Simulation summary

| compound | space group | functional | remark | formation energy [eV per atom] |
|---|---|---|---|---|
| CsLaZnTe3 | No. 63 | r2SCAN-L | doubtful: it includes the strain energy of another functional's geometry | -1.3 |
| Cs2RuZnC6N6 | No. 225 | DFT (LDA) | doubtful: it includes the strain energy of another functional's geometry | -0.2 |
| Sc2Mg | Cmcm | SOGGA | - | 0.0 |
| SnPb2Se3 | No. 164 | DFT-r2SCAN | - | -0.6 |
| ZrRu2Si2 | No. 139 | DFT-r2SCAN | - | -0.8 |
| ordered Ba0.5Sr0.5CdZn | No. 164 | DFT (LDA) | - | -0.3 |
| HfGe | No. 225 | r2SCAN+SOC | - | -0.7 |
| MgSF | No. 12 | DFT-HSE06 | - | -2.2 |